Simulation summary

mBEEF run on tetragonal V3NP (I4/mcm, #140), at the lattice parameters of Cr3NP finished: mean density of states in a window of roughly ±0.2 eV centred on E_F = 0.780 states/eV per atom
DFT-r2SCAN run on orthorhombic strontium hafnium sulfide (Cmcm, #63) finished: calculated smallest direct gap = 1.391 eV
BEEF-vdW run on UAgSb2 (P4/nmm) finished: formation energy from the elements = -0.29 eV atom⁻¹
DFT (LDA) run on Sn2SeS3 (Pmc21) finished: formation energy from the elements = -0.32 eV atom⁻¹
DFT-r2SCAN run on double perovskite MoNiBa2O6 (Fm-3m, #225) finished: strong optical absorption onset E_onset at 10 μm⁻¹ = 2.760 eV, reflectivity R(λ = 589 nm) = 22.19 %, n(589 nm) = 2.781, optical extinction coefficient at a wavelength of 589 nm = 0.000, n(193 nm) = 1.861, optical extinction coefficient at a wavelength of 193 nm = 0.589
rev-vdW-DF2 run on SrMg4Ge3 (P4/mmm) (remark: doubtful: it includes the strain energy of another functional's geometry) finished: formation energy from the elements = -0.40 eV atom⁻¹
DFT-PBEsol run on TiNbPt10 (C2/m) finished: volume = 15.1 A^3/atom
DFT-HSE06 run on tetragonal Al2CaTe4 (I422, #97) finished: calculated energy band gap = 2.07 eV
DFT-r2SCAN run on monoclinic In2Ag2Au7 (C2/m, #12) finished: lattice parameter a = 9.197 Å, cell parameter along the b axis = 9.818 Å, unit-cell parameter c = 5.346 Å, density = 14.26 g/cm^3, mean NN distance = 2.773 Å, lattice angle β of the conventional cell = 118.4 deg
PBEsol+D3(BJ) run on orthorhombic sulfur dioxide (Aea2, #41), +0.8% axial strain in the [100] direction finished: calculated energy band gap = 2.78 eV
DFT-r2SCAN run on rhombohedral bismuth telluride (R-3m, #166) finished: formation energy from the elements = 0.04 eV atom⁻¹; vs measured: formation enthalpy -77.4 kJ/mol (298 K)
SevenNet-l3i5+D3(BJ) (machine-learned potential) run on orthorhombic ZnLi2GeS4 (Aem2, #39) finished: formation energy from the elements = -0.99 eV atom⁻¹
WC run on BiTeCl, sheet finished: calculated energy band gap = 1.74 eV
rVV10 run on monoclinic Ga3Pt2Y2 (C2/m, #12) (remark: doubtful: it includes the strain energy of another functional's geometry) finished: formation energy from the elements = -0.87 eV atom⁻¹
Stillinger-Weber (force field) run on orthorhombic CdZn2Te3 (Cmc2_1, #36) finished: minimum optical phonon frequency ω_min at the Γ point (imaginary modes negative) = 57.09 cm⁻¹
rVV10 run on NiSbSe4 (C2/m), at 1 GPa finished: mean density of states in a window of roughly ±0.2 eV centred on E_F = 0.600 states/eV per atom